Simulation summary

Calculations on diffusion of the interstitial C along the coincidence interface of Si-terminated NiSi2(111) with Ta-terminated WC-type TaN(0001) (7:12 supercell match, relative rotation 10.9°, with the strain (-1% and -1%) applied to TaN) with r2SCAN meta-GGA (remark: this method missed its lab check; an idealized interface) yield a defect formation energy at the boundary minus that of the same defect in bulk NiSi2 of -2.72 eV.
Calculations on diffusion of the pair of substitutional Cl and a vacancy on Si sites along the Σ11 (113)[1-10] symmetric tilt grain boundary in fluorite NiSi2 with r2SCAN meta-GGA (remark: not checked against measurements) yield a defect formation energy at the boundary minus that of the same defect in bulk NiSi2 of -1.02 eV.